Simulation summary

Ca2Rb2AsSb (P4mm, no. 99), neutral interstitial Rb (Rb(i)), biaxial ε∥ = +1.5% on (001), 24 atoms/cell by PBE+D3 (remark: doubtful) => total spin magnetic moment of the cell 0.057 μB, max. atomic spin moment ms 0.007 μB